DFT results

## Na5GaSn2 intermetallic (P21/m, monoclinic)
DFT (r2SCAN) results
electrons per atom (filled shells, Ga 4s): 1.3
band centre from the valence band top (filled shells, Ga 4s): -6.41 eV
electrons per atom (filled shells, Ga 4p): 2.3
band centre from the valence band top (filled shells, Ga 4p): -2.47 eV
electrons per atom (filled shells, Sn 5s): 1.5
band centre from the valence band top (filled shells, Sn 5s): -6.71 eV

## Y2Ga2Al intermetallic (Immm, orthorhombic)
DFT (r2SCAN) results
electrons per atom (filled shells, Y 4d): 2.0
band centre from the Fermi level (filled shells, Y 4d): -1.69 eV
electrons per atom (filled shells, Ga 4s): 1.1
band centre from the Fermi level (filled shells, Ga 4s): -6.54 eV
electrons per atom (filled shells, Ga 4p): 2.4
band centre from the Fermi level (filled shells, Ga 4p): -2.41 eV